Simulation summary

DFT (r2SCAN) predicts that BaLaAu2As2 in P-3m1 (on the lattice of BaLaNi2As2) (remark: doubtful) has a c-axis Drude plasma frequency of 1.017 eV and a c-axis resistivity–mean free path product of 194.6 10⁻¹⁶ Ω m².